Simulation summary

gaseous Al(O)H, name: hydridooxoaluminium by binary-encounter-Bethe (BEB) theory on G0W0 levels//ωB97X-D3(BJ) (remark: not checked against measurements) → total electron-impact ionization cross section at 100 eV 5.49 Å², total electron-impact ionization cross section at 200 eV 4.31 Å², total electron-impact ionization cross section at 500 eV 2.52 Å², total electron-impact ionization cross section at 1000 eV 1.52 Å²
gaseous SnF2(NH2)2, name: diamidodifluorotin by binary-encounter-Bethe (BEB) theory on G0W0 levels//ωB97X-D3(BJ) (remark: not checked against measurements) → total electron-impact ionization cross section at 100 eV 10.7 Å², total electron-impact ionization cross section at 200 eV 9.08 Å², total electron-impact ionization cross section at 500 eV 5.62 Å², total electron-impact ionization cross section at 1000 eV 3.48 Å²